Simulation summary

r2SCAN+rVV10 run on SiO₂(101) (α-cristobalite, 4.9 single silanols/nm²), reaction O-Ge(OMe)3* + Se(SiMe3)2 → O-Ge(OMe)2(Se(SiMe3))* + SiMe3(OMe) (ligand swap with a co-reactant; following O-H* + Ge(OMe)4 → O-Ge(OMe)3* + MeOH; the grafted Ge is bonded to one O of the surface), cell area 1.63 nm² finished: computed E_LUMO − E_HOMO of the thin slab before the step (surface states counted) = 5.94 eV, computed band gap of the thin slab at the transition state (surface states included) = 4.36 eV, computed E_gap (thin slab, incl. surface states, after reaction, any gas product removed) = 4.70 eV
HISS run on an O vacancy near the interface of SiO2 on relaxed Si0.25Ge0.75(001), 5.4 Å into the amorphous SiO2 from interface 1, at a site bonded to 2 Si, Fermi level at the VBM of Si0.25Ge0.75, against O2 molecules (remark: one site in one model; not checked against measurements) finished: ΔHf (q = 0) = 6.09 eV
r²SCAN run on MgZnO2 (Pmc21) with Mo on 12.5% of the Zn sites (2.6×10²¹ cm⁻³), ordered alloy, periodic array of neutral dopants, at the undoped r2SCAN lattice, site symmetry m, no spin-orbit coupling (remark: not checked against measurements; the host is distorted throughout the cell; another form is close in energy, and other methods may prefer it; the valence band edge is ill-defined) finished: average energy of the spin-minority Mo d-derived level within the conduction band, referenced to the valence-band maximum = 5.03 eV, lower band edge of the minority-spin Mo d states inside the conduction band, above EV = 3.90 eV, top of the minority-spin Mo d-derived conduction-band states, measured from the valence band maximum = 7.86 eV, occupancy of the minority-spin Mo d level in the conduction band = 0.0 %, localisation on Mo of the minority-spin Mo d level resonant in the conduction band = 57 %
r2SCAN on HSE06 geometries run on HfZrO₄ (hafnium zirconate) (space group #7), Mn-on-Hf substitution (Mn_Hf), polar orthorhombic phase, Hf and Zr in alternate (001) planes, charge -2, spin 5/2, about C1 symmetry, nucleus: O with 1 Hf at 2.08 Å, 2 Zr at 2.11 to 2.20 Å and 1 Mn at 2.34 Å, 2.34 Å from the atom with the most spin finished: ¹⁷O quadrupole coupling constant = 1.23 MHz, net unpaired spin inside the atomic Voronoi polyhedron = 0.037 electrons
RPBE run on Pt diffusion along the coincidence-site-lattice interface between Cu(111) and N-terminated WC-structured TaN(0001), surface cell ratio 4:3, misorientation 30°, ε1 = -0.6% and ε2 = -0.6% in TaN (remark: the same calculation in r2SCAN missed its lab check; an idealized interface) finished: Pt–V pair migration energy along [-101] (Cu sites) = 1.23 eV, Pt–V pair migration energy along [1-21] (Cu sites) = 1.23 eV
RPBE on rescaled r2SCAN geometries run on an extra Br atom in amorphous Ta36Si14N50, mean over cells, without zero-point energy (remark: not checked against measurements; a most stable site has a host atom moved to another place, and a lower one may have been missed; one hop may have a higher saddle; an unconverged hop may be higher; leaves out a cell with no converged saddle; for H in metallic glasses such barriers are mostly above the measured ones; a learned potential made the glass) finished: Ea for diffusion = 4.22 eV
r2SCAN with semicore states run on amorphous multicomponent oxide with In, Ga and Zn cations in a mole ratio of 5:1:6, In atom (bonded to 5 O at 2.05 to 2.39 Å), defect-free, melt-quenched sample 6 (remark: such values missed their lab check, which had only other elements; a learned potential made the glass) finished: ¹¹⁵In quadrupolar coupling constant C_Q = -141 MHz
LAK ΔSCF on r2SCAN geometries run on amorphous multicomponent oxide with In, Ga and Zn cations in a mole ratio of 1:2:1, In atom (with a share of the trapped electrons; neighbours O at 2.11, 2.25, 2.40 and 2.42 Å; nearest metal Ga at 2.63 Å; 1.39 Å from the defect) at an O vacancy with one H 3.9 Å away (charge -1; as H on metal; the missing O was bonded to 1 In and 2 Ga; the metals nearest to the vacant site are In at 1.4 Å, Ga at 1.7 Å, Zn at 2.2 Å, Ga at 2.8 Å and Zn at 3.6 Å) (remark: not checked against measurements; a learned potential made the glass; metals trap two of the electrons, and in HSE06 such forms are almost never as stable as charge +1; without the cell's charged background, about 0.2 eV higher per unit of positive charge) finished: In 3d XPS binding energy shift vs. the mean over In atoms in the defect-free film = 0.16 eV
ωB97M-V/SMD//B3LYP-D4 with no outer waters run on aqueous species Bi(C₃H₄N₂)₂(H₂O)₆³⁺, dodecahedral, singlet, ligand bound by 2 ring N, protonated at ring N ×2; ligand, in any protonation state: imidazole finished: E(HOMO) = -9.481 eV, LUMO level (possibly a diffuse orbital) = 0.408 eV, implicit-solvent free energy of solvation = -1552.1 kJ/mol, μ (center-of-mass origin) = 5.55 D
r2SCAN with HSE06 band edges run on paratellurite (tellurium(IV) oxide), Li-on-Te substitution (Li_Te), growth conditions chosen to minimise the dopant's formation energy, chemical potentials of -3.21 eV (Li) and -0.97 eV (Te) referenced to the elements (remark: not checked against measurements) finished: formation energy (charge -1, Fermi level at VBM) = 4.91 eV, formation energy (charge -2, Fermi level at VBM) = 6.63 eV, formation energy (charge -3, Fermi level at VBM) = 7.86 eV, formation energy (EF = Eg/2) = 1.61 eV
r²SCAN run on an extra Mg atom in amorphous Hf41Si11N48, relaxed from the largest voids, mean over sites (remark: a learned potential made the glass) finished: q_Bader(Mg) at the energy minimum = 1.63 e, Bader atomic volume of Mg in the relaxed resting position = 5.7 Å^3, magnetic moment of Mg at rest = 0 μB, first-neighbour distance of the Mg atom at its local energy minimum = 2.07 angstrom
harmonic transition-state theory on rev-vdW-DF2 run on reaction Cu(hfac)(vtms)* → Cu(CF3C(O)CC(CF3)O)(vtms)* + H* on Al-terminated θ-CuAl2(001) precovered with 5.5 C2H5 per nm², 1.83 nm² cell, hfac: hexafluoroacetylacetonate, vtms: vinyltrimethylsilane, SiC5H12 (remark: this method missed its lab check on clean surfaces' barriers; the surface itself rearranges; it may split as it lands; the layer rearranges into a higher form than its reference, and a lower one may exist; may be too fast, as any rise to the separated fragments isn't counted) finished: log10 of the forward rate constant in s⁻¹ at 200 °C = -20.9, log10 of the forward rate constant in s⁻¹ at 300 °C = -15.4, log10 of the forward rate constant in s⁻¹ at 400 °C = -11.5
DD-RSH-CAM run on Mg3CdTe4 (space group P-43m), Sc on Mg's site, an ordered alloy (remark: spin-orbit coupling matters here, and is left out; less sure for a partly filled d or f shell; this method missed its lab check) finished: charge-state transition level (+/0) referenced to the VBM = 2.44 eV, charge-state transition level (+/0) under the CBM = 0.92 eV
PBEsol on HSE06 geometries run on m-zirconium(IV) oxide, Ru-on-Zr substitution (Ru_Zr), charge +1, spin 3/2, about C1 symmetry, nucleus: Ru with 6 O at 1.87 to 2.06 Å, part of the defect and with the most spin (remark: not checked against measurements) finished: e²Qq/h for ¹⁰¹Ru = 51.0 MHz
HSE06 on r2SCAN+rVV10 geometries run on HfO₂ (polar orthorhombic Pca2₁) doped with Y on 12.5% of the cation sublattice and charge-balanced by vacancies on 3.12% of O sites, (111) thin film, in-plane biaxial strain 0%, one Hf₂₈Y₄O₆₂ quasirandom supercell, homogeneous ferroelectric switching with the path passing through the tetragonal polymorph (remark: the tetragonal structure is distorted) finished: computed VBM–CBM gap (at the transition state) = 5.8 eV
RPBE//rev-vdW-DF2 run on Rh(CH₂CHCH₂)(CO)₂ adsorbed on the mixed aluminum/rhodium-terminated (110) face of RhAl already covered with 2.0 CH₃CH(CH₂)CH₃ species per square nanometer, supercell area of 1.01 nm² (remark: the same calculation in rev-vdW-DF2 missed its lab check on clean surfaces; the layer rearranges into a higher form than its reference, and a lower one may exist) finished: adsorption energy E_ads (negative = bound) = -0.85 eV, ΔΔE_ads vs. clean surface (positive = weaker binding) = 0.62 eV
r2SCAN+rVV10 run on unsupported (101) nanosheet comprising 6 cationic layers of t-Hf₀.₅Zr₀.₅O₂ (P42/nmc), indexed on a 3.6 × 3.6 × 5.2 Å cell, Hf and Zr in alternate planes, 1×2 cell, bare, doped with 2 Y for Hf and 1 O vacancy per 90 Å² cell, dopants in the middle layers (remark: not checked against measurements) finished: mean change on doping in the bond vectors of cation layer 1, counted from the face with the higher vacuum level before doping = 0.11 angstrom, mean change on doping in the bond vectors of cation layer 2, counted from the face with the higher vacuum level before doping = 0.10 angstrom, mean change on doping in the bond vectors of cation layer 3, counted from the face with the higher vacuum level before doping = 0.16 angstrom, mean change on doping in the bond vectors of cation layer 4, counted from the face with the higher vacuum level before doping = 0.33 angstrom, mean change on doping in the bond vectors of cation layer 5, counted from the face with the higher vacuum level before doping = 0.25 angstrom, mean change on doping in the bond vectors of cation layer 6, counted from the face with the higher vacuum level before doping = 0.19 angstrom
DD-r2SCAN run on o-hafnium(IV) oxide (space group #29), complex formed by a N-on-O substitution and a Ta-on-Hf substitution (N_O–Ta_Hf), most stable geometry for each charge state (remark: the supercell may bias an open shell's anisotropy; not checked against measurements) finished: lowest eigenvalue of the elastic dipole tensor in charge state +1, with the Fermi level at the VBM (positive for lattice expansion) = -6.2 eV, P2 (principal elastic dipole components ordered P1 ≤ P2 ≤ P3, positive = expansive), q = +1, EF = E_VBM = -2.8 eV, most positive principal value of the elastic dipole tensor for charge state +1, Fermi level pinned at the VBM (positive for an expansive defect) = 0.4 eV
HSE run on cubic Y2O3 (space group Ia-3), Ca on Y's site next to F on O's site, in its lowest form at each charge (remark: the supercell may bias an open shell's anisotropy; not checked against measurements) finished: (+1/0) charge transition level above the VBM at -1.5% hydrostatic volume change = 0.339 eV, (+1/0) charge transition level above the VBM at +1.5% hydrostatic volume change = 0.381 eV, (+1/0) transition level above the valence band maximum under -2% biaxial (001) in-plane strain, for the lowest-energy orientation = 0.365 eV, ε(+1/0) − E_VBM for the lowest-energy orientation under [110] uniaxial stress at -1% strain = 0.353 eV, ε(+1/0) − E_VBM for the lowest-energy orientation under [110] uniaxial stress at +1% strain = 0.367 eV
r2SCAN with half a core hole run on amorphous multicomponent oxide with In, Ga and Zn cations in a mole ratio of 3:2:1, O atom (neighbours In at 2.02 Å (which has 4 O), In at 2.09 Å (5 O), In at 2.16 Å (5 O); 2.61 Å from the defect) at an O vacancy (charge 0; the missing O was bonded to 1 In, 1 Ga and 1 Zn; nearest metals Zn at 1.6 Å, Ga at 1.6 Å, In at 2.2 Å, Ga at 3.2 Å and Ga at 3.7 Å), broadening of 1 eV, energy axis shifted so the ZnO peak matches experiment (remark: not checked against measurements; a learned potential made the glass) finished: oxygen K-edge photoabsorption cross section at peak 1 of 2 = 0.84 Mb, oxygen K-edge photoabsorption cross section at peak 2 of 2 = 0.84 Mb
rev-vdW-DF2 run on transition state for F diffusion into Si-terminated NiSi₂(111), adsorbed fluorine at 9.8 atoms per nm² (5 per cell), only the most loosely bound atom going subsurface, between its most favorable sites on the surface and at most 2.58 Å below it (remark: the saddle leads to a state with another adatom moved) finished: maximum host-atom displacement induced by all F atoms in the cell = 1.63 angstrom, total host strain energy E_strain from all F atoms in the cell = 2.38 eV
HSE06 ΔSCF on r2SCAN+rVV10 geometries run on Si₀.₅Ge₀.₅(100)(2×1) surface with one hydrogen atom bonded to each end of every dimer, Cl atom (in Cl3In; bonded to In; one of 2 alike) of reacted InCl3 (inserted into a surface Ge-Si bond), θ = 0.82 nm⁻² (remark: not checked against measurements; one random arrangement of the alloy; other products may be lower) finished: Cl 2p3/2 binding energy shift relative to Cl bonded to In in gas-phase InCl₃ = -3.24 eV
r2SCAN+rVV10 run on Si(110) surface with all other sites capped by H, gain peak (mostly the Si-H stretch of SiH bonded to three Si) in the infrared difference spectrum (after less before, reacting groups only, field normal to the surface, 20 cm-1 line width) of the step Br* + H* → HBr(g) (at two bonded surface atoms (Ge-Br and Ge-H)), 1.3 nm² surface cell (remark: the product may have lower forms) finished: harmonic frequency = 2140 1/cm
r²SCAN run on oxygen vacancy close to the interface between amorphous SiO₂ and (010) β-Ga₂O₃, 0.9 Å into the β-Ga2O3 from interface 1, at a site bonded to 3 Ga, Fermi level at the VBM of β-Ga2O3, against O2 molecules (remark: one site in one model; not checked against measurements) finished: ΔHf (q = +2) = 0.63 eV, ΔHf (q = +1) = 2.69 eV, ΔHf (q = 0) = 4.43 eV